Q: What does DFT (r2SCAN) give for GdB12 [Fm-3m]?
A: The volume-normalized absorption cross section of a small nanosphere in water (400–700 nm) is 11 μm²/μm³ and the volume-normalized absorption cross section of a small nanosphere in water (700–1350 nm) is 15 μm²/μm³.

Q: What does DFT (r2SCAN) give for CaNi2As2 [I4/mmm]?
A: The volume-normalized absorption cross section of a small nanosphere in water (400–700 nm) is 23 μm²/μm³ and the volume-normalized absorption cross section of a small nanosphere in water (700–1350 nm) is 8.3 μm²/μm³.